Computed values

| crystal | space group | system | method | remark | magnetization M [μB per atom] |
|---|---|---|---|---|---|
| TiAlCu3 | R-3m | R-3m order with 57% unlike pairs | DFT-PBEsol | - | 0.1 |
| Gd₃SbO₃ | C2/m | - | DFT-PBEsol | not the ground state | 3.0 |
| BaMn₂F₆ | P3̄1m | lattice fixed to that of PbMn₂F₆ | DFT-r2SCAN | - | 1.1 |
| Ru₃Co₃Ni | I4mm | - | DFT-r2SCAN | - | 1.2 |
| Y₂CoCrO₆ | R3̄ | - | PBEsol+U+SOC | - | 0.3 |
| Fe₂NiB₃ | R32 | lattice fixed to that of Fe₂RuB₃ | DFT-r2SCAN | - | 0.4 |
| Co2Pd3Ni3 | Pm | - | DFT-PBEsol | - | 0.8 |
| LaCo | P63/mmc | - | HLE17 | doubtful: the run may have ended in a false, metastable or unconverged electronic or spin state | 0.1 |